| Compound | Space group | Theory | Remark | Energy of mixing from WO3 and WS3 in the P6/mmm structure [meV/atom] |
|---|---|---|---|---|
| WS2O | P6/mmm, no. 191 | HSE06 | doubtful: the cell and its end members may not have kept one structure | 3.758 |
| W3S8O | Cmmm, no. 65 | HSE12s+SOC | doubtful: the cell and its end members may not have kept one structure | 213.8 |